[LAK ΔSCF on r2SCAN geometries] amorphous InGaZnO4 of low density (5.53 g/cm³), O atom (neighbours Ga at 1.81 Å (which has 4 O), In at 2.09 Å (5 O), In at 2.15 Å (5 O), Zn at 2.37 Å (5 O)), defect-free, quenched sample 8 (remark: not checked against measurements; a learned potential made the glass): O 1s core-level binding energy shift relative to the O average in the defect-free film = 0.09 eV